[GGA-PBEsol] CsCl-type NdCd: energy of formation = -0.32 eV per atom
[r2SCAN meta-GGA] CsCd4P3 (space group P4/mmm): volume = 26.4 Å³ per atom
[r2SCAN meta-GGA] KScW2O8 (space group C2/c): energy of formation = -2.72 eV per atom
[r2SCAN meta-GGA] Ti3CoBe2Al3 (space group P-62m): volume = 13.6 Å³ per atom